Simulation summary

- Bi2SSeI2, sheet: r²SCAN computed width of the largest electronic gap close to E_F 1.952 eV, computed E_gap (HOMO-LUMO) 1.952 eV
- iron trialuminide (P4_2/mnm): PBEsol+DMFT largest long-lived d-shell local moment in the paramagnetic state 0.025 Bohr magnetons, instantaneous d-shell moment (maximum over sites) 1.601 Bohr magnetons
- Zr4Fe3RuCo16 (P-43m): r²SCAN DOS within ~0.4 eV of E_F 0.950 states/eV per atom, spin polarisation in the vicinity of the Fermi level -58.65 %, largest local spin magnetic moment μ_spin 3.111 Bohr magnetons, ΔH_mix relative to ZrFeCo4 (F-43m) and ZrRuCo4 (F-43m) -1.557 meV/atom
- Ba2La2CoTe2O12 (R-3), neutral Co antisite on the La site (Co_La), cell size N_atoms = 38: r2SCAN+rVV10 total spin magnetic moment of the cell 10 Bohr magnetons, largest local spin magnetic moment μ_spin 2.848 Bohr magnetons
- Ti4ZnInN2 (P-6m2): OFR2 DOS within ~0.4 eV of E_F 0.470 states/eV per atom
- NbNi2 (I4/mmm), neutral Ni antisite on the Nb site (Ni_Nb), supercell of 27 atoms, under nickel-rich conditions: HSE (remark: doubtful: it includes the strain energy of another functional's geometry) formation energy 1.15 eV
- CrB-type HfAl (Cmcm), (110) surface, 12.3 Å film: r²SCAN mean nearest-neighbour (NN) spacing 2.726 Å, film thickness t from the outermost nuclear positions 10.92 Å, shortest interatomic distance d_min 2.610 Å
- PdZn2F6 (P-31m), neutral H in an interstitial position (H_i), 27-atom supercell, elemental reference states: SevenNet-l3i5 (machine-learned potential) formation energy -0.42 eV
- CuAs2Se (P3m1): HSE06+D3(BJ) computed band gap E_g 0.00 eV
- Au6In2Sn (C2/m), (010) surface, 8.0 Å film: LDA electron work function 4.93 eV
- GeBiSbTe4, Bi-site Pb (Pb_Bi) in a sheet, 1 out of 4: GGA-PBEsol (remark: doubtful: the k-mesh, or the interpolation on it, may be too coarse) electron work function 5.07 eV
- YbCr2Si2 (I4/mmm): MS1 (remark: 4f moments left out) DOS within ~0.4 eV of E_F 0.482 states/eV per atom, spin polarisation in the vicinity of the Fermi level 11.99 %, largest local spin magnetic moment μ_spin 0.143 Bohr magnetons
- Y4N2Br5Cl (Cm): GGA-PBEsol electron effective mass m* 1.22 m_e
- In5P3As2 (C2): rSCAN (remark: doubtful: it includes the strain energy of another functional's geometry) enthalpy of formation -0.37 eV/atom
- VPt5Ni6 (Immm): MGGAC DOS within ~0.4 eV of E_F 1.187 states/eV per atom
- Mg4ZrNb3N8 (R-3m): r²SCAN DOS within ~0.4 eV of E_F 0.272 states/eV per atom
- RaSr2S3 (P-3m1), (10-10) face, thickness t = 11.3 Å: r²SCAN conduction band minimum below the vacuum level 2.37 eV
- Ti2CoIn (C2/m), (100) face, thickness t = 6.2 Å: HSE computed band gap E_g 0.00 eV
- CdZnS2, (110) film, approximately 10 Å in thickness, {21-30}-oriented with respect to the parent hexagonal axes: r²SCAN conduction band minimum below the vacuum level 4.01 eV
- Sn2TiO4 (P4_2/mbc), Sn-site Zr (Zr_Sn), 1 out of 8: GGA-PBEsol (remark: doubtful) ΔE_sub -1.89 eV
- In3PAs2 (P-3m1), (10-10) face, thickness t = 6.8 Å: HISS electron work function 4.36 eV
- Y4Co4Ga (C2/m): r²SCAN enthalpy of formation -0.18 eV/atom
- TaNbW2 (P4/mmm), (110) face, thickness t = 11.3 Å: HSE electron work function 4.86 eV
- NaLi3NpO5 (Cm): GGA-PBEsol bulk modulus 64 GPa
- TiNb3C2N2 (I4/mmm), Nb-site Mo (Mo_Nb) (next to 2 C and 4 N), 1 out of 12: r2SCAN+SOC DOS within ~0.4 eV of E_F 0.424 states/eV per atom
- Sr2CaZn9 (C2/m), (100) face, thickness t = 4.5 Å: r²SCAN electron work function 2.93 eV
- NbAu4 (I4/mmm), (101) surface, 11.4 Å film: PET-OMAD-S (machine-learned potential) surface energy γ 1.60 J/m^2
- CdHg2Te3 (I-4m2), (100) face, thickness t = 9.2 Å: HISS VBM depth below vacuum 5.72 eV
- Pd6Pt2In (Immm): r²SCAN DOS within ~0.4 eV of E_F 0.999 states/eV per atom, G_Hill 53.13 GPa, VRH Young's modulus 146.0 GPa, ΔH_mix relative to Pt8In (I4/mmm) and Pd8In (I4/mmm) -17.78 meV/atom, Poisson's ratio from the Hill-averaged bulk and shear moduli 0.374, longitudinal acoustic velocity (polycrystalline average) 4.387 km s⁻¹
- molybdenum(IV) chloride (C2/m): vdW-DF enthalpy of formation -1.19 eV/atom [measured: formation enthalpy = -504.2 kJ/mol (monoclinic, 298 K)]
- In7N3P3As (Cm): r2SCAN+SOC DOS within ~0.4 eV of E_F 0.038 states/eV per atom
- 4H-Ge (P63/mmc), Li substituting for Ge (site 1 of 2), 1 in 32: LDA (remark: doubtful) ΔE_sub 1.26 eV